r2SCAN+SOC run on Nb2WSi2 (101) (P4/mbm), film 9.3 angstroms in thickness finished: E_surf = 2.5 J m-2
HSE03 run on MgZrRuRh (F-43m), (110) surface, 8.9 Å film (remark: doubtful: it includes the strain energy of another functional's geometry) finished: E_surf = 2.0 J m-2